First-principles data

bare Ru(0001), band of the antisymmetric C-H stretch of CH3 bonded to C (6 modes per cell) at the reacting site after the step Cu(acac)2 → Cu(acac)* + acac*, 1.0 nm² cell by r2SCAN+rVV10 (remark: such values missed their lab check in r2SCAN+rVV10; the product may have lower forms) -> lowest harmonic frequency in the band 3049 1/cm, maximum harmonic wavenumber among the band's modes 3141 1/cm
hydroxylated α-Al2O3(0001), with 15.3 bridging OH per nm², band of the antisymmetric deformation of CH3 bonded to Si (6 modes per cell) at the reacting site before the step O-SiMe3* + Al2Me6 → O-Al2Me5* + SiMe4 (earlier: SiMe3(NMe2) binds at O-H and loses NMe2 as HNMe2), 1.4 nm² cell by r2SCAN+rVV10 (remark: such values missed their lab check in r2SCAN+rVV10) -> lowest harmonic frequency in the band 1448 1/cm, maximum harmonic wavenumber among the band's modes 1489 1/cm
α-cristobalite SiO2(101) with a single-silanol density of 4.9 nm⁻², band of the bend of OH bonded to Si (mixed with the Si-O stretch of OH bonded to Si; motion of the slab's own bonds; the higher in wavenumber of 2 such; 4 modes per cell) at the reacting site before the step O-SiMe3* + BCl3 → O-BCl2* + SiMe3Cl (earlier: SiMe3(NMe2) binds at O-H and loses NMe2 as HNMe2), in-plane cell area of 1.6 nm² by r2SCAN+rVV10 (remark: such values missed their lab check in r2SCAN+rVV10) -> lowest harmonic frequency in the band 963 1/cm, maximum harmonic wavenumber among the band's modes 984 1/cm
β-Si3N4(0001) covered with NH2 (6.0 nm⁻²) and NH (6.0 nm⁻²), band of the antisymmetric N-C stretch of CH3 bonded to N (2 modes per cell) at the reacting site after the step N-H* + SiMe2(NMe2)2 → N-SiMe(NMe2)2* + CH4, in-plane cell area of 1.5 nm² by r2SCAN+rVV10 (remark: such values missed their lab check in r2SCAN+rVV10; the product may have lower forms) -> lowest harmonic frequency in the band 1189 1/cm, maximum harmonic wavenumber among the band's modes 1204 1/cm, band position in the harmonic approximation with the electric vector perpendicular to the surface 1195 1/cm, harmonic wavenumber for an electric field parallel to the surface 1190 1/cm